How well do first-principles methods describe LaMo6Se8 (R-3)?

Lattice constant c
- calculated, r2SCAN: 12.07 Å
- calculated, PBE: 12.11 Å
- measured: 12 Å (rhombohedral, hexagonal axes)

Lattice constant a
- calculated, PBE: 9.57 Å
- calculated, r2SCAN: 9.576 Å
- measured: 9.52 Å (rhombohedral, hexagonal axes)

Band gap
- calculated, r²SCAN+rVV10: 0.00 eV
- calculated, HSE06: 0.00 eV
- calculated, PBE: 0.00 eV
- calculated, r2SCAN: 0.00 eV
- measured: 0 eV (Chevrel phase, a metal, no gap)